compound, case, theory, kinetic energy of the Al along the normal (at 67.09 fs) [eV], kinetic energy of the Al along the normal (at 84.18 fs) [eV], kinetic energy of the Al along the normal (at 99.18 fs) [eV]
"initially bare Al(110), then modified (added O: 6.7 per nm²)", "recoil ejection of Al from the surface, kick along the outward normal to the Al atom, which has 7 Al-Al and 4 Al-O bonds to the surface and lies 1.75 Å below the highest atom, 0.90 nm² cell at 0 K, one trajectory after a recoil of 8.683 eV", r2SCAN molecular dynamics, 1.55, 1.18, 1.03